Crystal	Space group	Theory	Remark	Result
Sr2Cu3GaSn4	P-4m2	r2SCAN meta-GGA	-	mean net atomic charge of Sr from Bader analysis 1.39 e; mean net atomic charge of Cu from Bader analysis -0.40 e; mean net atomic charge of Ga from Bader analysis -0.14 e; mean net atomic charge of Sn from Bader analysis -0.36 e
Sr2Ca2Cu3GaO9	Ima2	r2SCAN meta-GGA	metallic, and in good metals electrons carry most of the heat	B/G ratio 1.96; longitudinal elastic wave velocity (vl) 6.40 km s⁻¹; transverse sound velocity 3.53 km s⁻¹; Debye velocity 3.93 km s⁻¹; Debye temperature 505 K; minimum lattice thermal conductivity 1.4 W/m-K
RbTaMoO6	Imma	r2SCAN meta-GGA	-	unsigned quadrupole coupling constant (QCC) of Ta 1013 MHz; highest-frequency Ta NQR line 210 MHz; electric field gradient (EFG) Vzz at molybdenum nuclei 5.43 ×10²¹ V/m²; asymmetry parameter η of the Mo EFG tensor 0.45; unsigned quadrupole coupling constant (QCC) of Mo 2.89 MHz; highest-frequency Mo NQR line 0.836 MHz
Cs2K3IrO6	C2/m	r2SCAN meta-GGA	-	energy above the convex hull 34 meV per atom; E_coh 3.63 eV atom⁻¹; ρ 4.77 g/cm^3; formation energy per atom including spin-orbit coupling -1.303 eV atom⁻¹
Cs6Au3H2Br	C2/m	r2SCAN+rVV10	-	mean net atomic charge of Cs from Bader analysis 0.78 e; mean net atomic charge of Au from Bader analysis -0.78 e; mean net atomic charge of H from Bader analysis -0.76 e; mean net atomic charge of Br from Bader analysis -0.82 e
MgRh2Se4	Fd-3m	r2SCAN + spin-orbit coupling	-	spin-orbit-induced spin splitting in the valence band 0.00 meV; k-linear spin-splitting coefficient of the valence band 0.00 eV Å; conduction-electron spin splitting 0.00 meV; coefficient α of the linear-in-k spin splitting in the conduction band 0.00 eV Å
BaCrSbO6	P312	HSE06 hybrid DFT	-	maximum magnitude of the atomic-sphere moment μ(Cr) 1.01 Bohr magnetons
Sr2ZnBi5	I4mm	r2SCAN+rVV10	-	width of the hyperbolic region 0.00 eV; average imaginary part of the interband relative permittivity (800–2500 nm) 51